An O atom (bonded to 3 Ga at 1.85 to 1.93 Å) in amorphous InGaZnO4 of low density (5.53 g/cm³) (defect-free, quenched sample 3) was studied in HSE06 on r2SCAN geometries (remark: such values missed their lab check; a learned potential made the glass), where its NQCC C_Q for ¹⁷O equals 6.18 MHz.